DFT results

triclinic LiMgNiO6Te (space group #1), double counting: following, kelvin: 600
functional: PBEsol+DMFT at 600 K
share of the density of states projected onto magnetic ions at the poorer edge of that gap: 47 %

hexagonal GeLiP (space group #186)
functional: r2SCAN+rVV10
lowest Γ-point optical vibrational wavenumber: 54 cm-1
wavenumber of the highest vibrational mode at the Brillouin zone center with TO–LO splitting: 380 cm-1

Ta3Co2Be (space group Fd-3m)
functional: r²SCAN
largest site-resolved magnetic moment: 0.98 μB
magnetization: 0.00 T
unsigned degree of spin polarisation at E_F: 0.0 %
magnetic energy difference ΔE = E_other − E_FM (lowest-energy other order): -5 meV per magnetic atom

Ba3MnSe5 (space group P63/m)
functional: r2SCAN+rVV10
V/N: 29 Å³/atom

double perovskite Ca3O6Re
functional: r²SCAN
remark: the magnetic order is undecided
net spin moment: 0.0 μ_B/atom

Na2ZrGe2O7 (space group P-1)
functional: r²SCAN
calculated band gap: 4.5 eV

orthorhombic BaO6SrZr2 (space group #65)
functional: r²SCAN
V/N: 14 Å³/atom

tetragonal BaI5Li4 (space group #129)
functional: r²SCAN
ΔH_f: -1.4 eV/atom

orthorhombic B4CTa5 (space group #59)
functional: GGA-PBE
ΔH_f: -0.8 eV/atom

rhombohedral CrI12Zr6 (space group #148)
functional: r2SCAN+rVV10
crystallographic density D_x: 5.46 g/cm^3
energy above the convex hull of competing phases: 1 meV per atom
cohesive energy per atom: 4.00 eV/atom

tetragonal Au8DyIn (space group #83)
functional: GGA-PBE
remark: 4f moments left out
net spin moment: 0.0 μ_B/atom

tetragonal EuLi2Nb2O7 (space group #139)
functional: r2SCAN+U, with Eu²⁺ and U = 5 eV
electronic band gap from Hubbard-corrected r2SCAN with 4f states included: 0.13 eV